First-principles data

Compound, System, Method, Remark, Log10 of the uptake rate on W(110) over that on Si3N4 (150 °C), Log10 of the uptake rate on W(110) over that on Si3N4 (250 °C), Log10 of the uptake rate on W(110) over that on Si3N4 (350 °C)
clean W(110) vs. a-Si3N4 bearing 4.3 NH2/nm² and 4.3 NH/nm², "initial uptake of HfCl4 after the inhibitor N,N-dimethylaniline (100 Pa; a layer with a one-molecule gap in each cell wherever it stays), P_prec = 10 Pa", transition-state theory on optB88-vdW//r²SCAN+rVV10 (no better than guessing on published processes), "r2SCAN+rVV10 missed its lab check on sticking probabilities; first steps on ideal surfaces, not a film's selectivity; one patch of a glass that a learned potential made; the slab has a lower form; this approach missed its lab check on selectivity; uptake on Si3N4 may be too high; uptake on W(110) may be too high", 0.0, 0.0, 0.0